Relaxed structures from a DFT study of a free-standing (010) film of 6 cation layers cut from polar orthorhombic (Pca21) ZrO2; polar axis c, with 2 HF taken up on each face per 27 Å² cell

They can include metastable forms, forms that only their symmetry keeps from distorting, and reference structures, such as a clean host or a free molecule. Many lattices were held, and may come from another functional. Learned potentials proposed many of the starting structures, and made any amorphous part.

A film (4 F, 4 H, 24 O and 12 Zr atoms), relaxed in r2SCAN+rVV10:
44
Lattice="5.0847 0 0 0 5.2732 0 0 0 29.9" pbc="T T F"
H 4.098 0.209 7.032
H 1.555 2.41 7.034
F 4.203 3.242 7.024
F 1.66 4.647 7.024
O 4.346 0.601 7.879
O 1.804 2.016 7.879
Zr 1.213 0.141 8.745
Zr 3.755 2.475 8.744
O 5.071 3.871 9.689
O 2.529 4.018 9.689
O 2.499 1.266 10.117
O 5.042 1.349 10.117
Zr 1.256 2.79 11.068
Zr 3.798 5.098 11.068
O 3.147 3.299 12.037
O 0.604 4.588 12.038
O 3.15 0.666 12.805
O 0.608 1.948 12.805
Zr 1.271 0.155 13.775
Zr 3.814 2.458 13.775
O 0.003 3.862 14.746
O 2.546 4.025 14.745
O 0.003 1.226 15.155
O 2.546 1.389 15.155
Zr 1.271 2.792 16.125
Zr 3.814 5.095 16.125
O 3.15 3.303 17.095
O 0.608 4.585 17.095
O 3.147 0.664 17.863
O 0.604 1.952 17.863
Zr 1.256 0.155 18.832
Zr 3.799 2.462 18.832
O 2.499 3.904 19.783
O 5.041 3.987 19.783
O 5.072 1.236 20.211
O 2.529 1.382 20.211
Zr 1.213 2.779 21.156
Zr 3.755 5.113 21.156
O 4.346 3.239 22.021
O 1.803 4.654 22.021
F 4.204 0.609 22.875
F 1.662 2.012 22.876
H 4.098 2.846 22.868
H 1.555 5.048 22.866

A film (4 F, 4 H, 24 O and 12 Zr atoms), relaxed in r2SCAN+rVV10:
44
Lattice="5.0847 0 0 0 5.2732 0 0 0 29.8" pbc="T T F"
H 4.076 0.226 7.002
H 1.535 2.423 7.001
F 4.179 3.259 6.994
F 1.637 4.665 6.994
O 4.323 0.618 7.85
O 1.781 2.033 7.849
Zr 1.191 0.158 8.715
Zr 3.734 2.493 8.715
O 5.05 3.888 9.661
O 2.508 4.036 9.661
O 2.477 1.286 10.087
O 5.019 1.365 10.087
Zr 1.233 2.807 11.04
Zr 3.775 5.118 11.04
O 3.114 3.324 12.017
O 0.571 4.6 12.017
O 3.123 0.689 12.77
O 0.581 1.962 12.77
Zr 1.259 0.169 13.745
Zr 3.801 2.483 13.745
O 5.074 3.863 14.742
O 2.532 4.06 14.742
O 5.074 1.217 15.114
O 2.532 1.433 15.114
Zr 1.244 2.794 16.112
Zr 3.787 5.128 16.112
O 3.007 3.393 17.163
O 0.464 4.528 17.163
O 3.057 0.738 17.776
O 0.515 1.909 17.777
Zr 1.302 0.128 18.799
Zr 3.844 2.518 18.799
O 0.002 3.752 19.937
O 2.545 4.166 19.936
O 0.021 1.09 20.112
O 2.564 1.556 20.113
Zr 1.234 2.692 21.28
Zr 3.777 5.226 21.28
O 2.864 3.531 22.352
O 0.322 4.387 22.352
F 2.305 0.906 22.456
F 4.848 1.738 22.456
H 3.474 2.93 22.805
H 0.931 4.988 22.806
